r2SCAN predicts that Y3ScS6 (P21/m) has a one-dimensional r.m.s. amplitude of vibration of yttrium atoms at 298 K of 0.084 Å, a one-dimensional r.m.s. amplitude of vibration of scandium atoms at 298 K of 0.088 Å and a one-dimensional r.m.s. amplitude of vibration of sulfur atoms at 298 K of 0.085 Å.

r2SCAN predicts that NTi3Zn3 (Fd-3m) has a one-dimensional r.m.s. amplitude of vibration of titanium atoms at 298 K of 0.066 Å, a one-dimensional r.m.s. amplitude of vibration of zinc atoms at 298 K of 0.075 Å and a one-dimensional r.m.s. amplitude of vibration of nitrogen atoms at 298 K of 0.066 Å.